Calculated properties

NiSi2 (nickel disilicide), densely packed step exposing a triangular microfacet (step B) on the (111) facet, fluorite structure, unreconstructed, terrace ending in a whole Si-Ni-Si layer, one layer high, from the vicinal (110) surface with terraces 4.4 Å wide, third lowest-energy edge termination in PBEsol at midway chemical potentials, whose least coordinated atom is Si with 3 neighbours, with 1 more Si atom per period than the crystal and its terraces would have / LDA on rescaled PBEsol geometries (remark: such dipoles came out smaller than the few measured ones) / step dipole moment per period (positive if it lowers the work function) -0.183 D